r2SCAN run on alpha-MoB2 (P6/mmm), (11-20) surface, 13.6 Å film finished: nearest-neighbor distance averaged over all atoms = 1.950 Å, geometric slab thickness excluding atomic radii = 12.25 Å, shortest interatomic distance = 1.689 Å